Q: What does SevenNet-0+D3(BJ) (machine-learned potential) give for SbGaSe2Te (R3m)?
A: The V/N is 25.4 Å³/atom.